With HSE06, we obtain for germanium-site osmium in rutile germanium dioxide [P4_2/mnm] (charge 0, spin 1, about D2h symmetry, nucleus: Os with 6 O at 1.95 to 1.97 Å, part of the defect and with the most spin) (remark: transition-metal guests' couplings missed their lab check; much of the isotropic part may be the PAW potential's error; the PAW potential made test molecules' isotropic parts too large; the orbital term is left out, and may be large; the isotropic part lacks core polarization; in a test radical the isotropic part was over 25% off the all-electron value) an osmium-189 hyperfine tensor eigenvalue closest to zero of -278 MHz, a principal Os-189 HFCC of intermediate magnitude of -408 MHz and a ¹⁸⁹Os A-tensor principal component (largest in magnitude) of -410 MHz. Calculations on the loss of one H atom from adsorbed Si2H6 to the Ru(10-15) surface, leaving SiH3SiH2* and H*, at a silicon precoverage of 5.9 atoms per nm² (1.35 nm² surface supercell) with rev-vdW-DF2 (remark: this method missed its lab check on clean surfaces' barriers; an adsorbate has partly split) yield a reverse activation barrier from the separately adsorbed products of 1.08 eV. Calculations on the etch step (*O)3Si(OSi(CH3)3) + HF(g) + HF(g) → (*O)2SiF(OSi(CH3)3) + *OH + HF(g) (HF breaking the Si-O back bond, with a second HF as the proton's relay) on amorphous SiO2 terminated by -OSi(CH₃)₃ at 2.1 nm⁻² and -OH at 2.1 nm⁻² (at the Si atom initially coordinated to four O atoms at 1.60, 1.60, 1.66 and 1.66 Å, breaking the 1.66 Å bond, 1.45 nm² supercell) with transition-state theory on HSE06-D3(BJ)//r²SCAN+rVV10 with a CCSD(T) cluster correction (remark: r2SCAN+rVV10 missed its lab check on barriers; one patch of a glass that a learned potential made; one site of one small amorphous model; the reference surface relaxed to a lower form) yield a log10 of the rate constant in s⁻¹ for passage from the adsorbed state through the TS at 25 °C of -7.2, a log10 of the rate constant in s⁻¹ for passage from the adsorbed state through the TS at 250 °C of 0.6 and a log10 of the rate constant in s⁻¹ for passage from the adsorbed state through the TS at 600 °C of 4.7. With r²SCAN ΔSCF on HSE06 geometries, we obtain for an O atom (bonded to 1 Al at 1.73 Å, 1 Zn at 1.94 Å and 1 In at 2.06 Å; 2.8 Å from the defect's centre; 0.2 Å into the amorphous In3GaZn2O8 from the interface) at an O vacancy with added H (charge +1; 0.8 Å into the amorphous In3GaZn2O8 from the interface) in a stack of amorphous Al2O3 film on amorphous In3GaZn2O8 (remark: atoms' shifts narrowly missed their lab check; one small model of the interface) an O 1s core-level shift with respect to the mean binding energy in the interior of a-In3GaZn2O8 without the defect of 0.95 eV. Calculations on a Cl atom (bonded to Al) of intact adsorbed AlCl3 on fluorinated monoclinic HfO2(001) surface with 7.6 bridging F atoms per nm² (adsorbed at an areal density of 0.95/nm²) with r²SCAN ΔSCF on r²SCAN+rVV10 geometries (remark: not checked against measurements; one of several forms of this termination; the surface is metastable, as it has a lower form) yield a Cl 2p3/2 core-electron binding energy shift (ΔCEBE) relative to Cl bound to Al in an isolated AlCl3 molecule of -2.00 eV, an initial-state contribution to the Cl 2p3/2 core-level shift relative to Cl bonded to Al in gas-phase AlCl3 of -0.99 eV and a core-hole screening part of the Cl 2p3/2 CLS relative to Cl bonded to Al in an isolated AlCl3 molecule of -1.01 eV. Calculations on P on C's site near the interface of SiO2 on the polar faces of 4H-SiC (1.2 Å into the 4H-SiC from interface 1, the Si face, (0001), of 4H-SiC against SiO2, at a site bonded to 4 Si) with r2SCAN (remark: one site in one model; shallow levels aren't counted) yield a thermodynamically stable charge state over the entire 4H-SiC band gap of 1 e. Calculations on the TS for Hf-O bond breaking by H2O in the Hf(OH)3-OHf(OH)3 cluster model of HfO2, in water (1 further explicit water, in pure water, hydrolysis; at this point: Hf-O breaks) with ωB97M-V/SMD//B3LYP-D4 yield a Hf(central)–O(leaving) Wiberg index of 0.06, an IAO charge on the central Hf atom of 1.86 e and a net atomic charge of the leaving O from IAO population analysis of -0.85 e. Calculations on the reaction Al(acac)(CH3)* → Al(acac)* + CH3* on Al/Cu-terminated θ-CuAl2(101) (acac: acetylacetonate) with RPBE//rev-vdW-DF2 yield an activation energy from the adsorbed reactant of 0.87 eV.